Computed values

PBEsol run on C11b PdTi2, point defect Sr(Ti), 1 in every 18 substituted finished: density of states N(E) averaged over approximately EF ± 0.4 eV = 0.869 states/eV per atom
HSE06 run on Ag2Mg13 [P-1, No. 2] finished: density of states N(E) averaged over approximately EF ± 0.4 eV = 0.302 states/eV per atom
PBEsol run on Li3SrTa4O12 [Im-3], Zn substituting for Li, 1 in 6 finished: density of states N(E) averaged over approximately EF ± 0.4 eV = 0.176 states/eV per atom
r²SCAN run on CoAuCuSn3 [P-3m1], Fe substituting for Cu, 1 in 6 (remark: doubtful) finished: density of states N(E) averaged over approximately EF ± 0.4 eV = 0.497 states/eV per atom, spin polarisation of the electronic states near the Fermi level = -2.50 %, total spin moment ms of the cell = 2.952 μ_B, maximum local spin moment = 2.611 μ_B